With PBE+D3(BJ), we obtain for ScGaS3 [P3m1, No. 156] (pressure: 1.5 GPa) a static permittivity of 12.5.
With LDA, we obtain for Sn2Pb3Si3 [Pm, No. 6] a density of states within about 0.2 eV of the Fermi level of 0.162 states/eV per atom.